DFT results

Crystal & Symmetry & Method & Result \\
\hline
monoclinic Sr2MnSn2O8 & C2/m, #12 & r²SCAN+U & main component Vzz of the EFG tensor at Sr -6.69 ×10²¹ V/m²; EFG asymmetry parameter η at the Sr site 0.04; magnitude of e²qQ/h at the Sr site 49.3 MHz; highest zero-field quadrupole resonance frequency of the Sr nuclei 8.22 MHz; main component Vzz of the EFG tensor at Mn 2.61 ×10²¹ V/m²; EFG asymmetry parameter η at the Mn site 0.41 \\
Zr3Au2Zn9 & Immm & r2SCAN & electronic density of states N(EF) with SO coupling 0.41 per eV per atom \\
rhombohedral Y4Rh2Cu & R-3m, #166 & r2SCAN & ωp 4.14 eV; rms Fermi velocity ⟨v_F²⟩^(1/2) 4.72 ×10⁵ m/s; ρλ 14.1 ×10⁻¹⁶ Ω m²; min. plasma freq. 3.92 eV; plasma frequency along the direction where it is highest 4.25 eV; ρλ along the most favorable axis 13.6 ×10⁻¹⁶ Ω m² \\
orthorhombic TaNb3Mo4 & Pmmm, #47 & r2SCAN & ε″ (interband, 3 eV) 21; ε″ (interband, 5 eV) 20 \\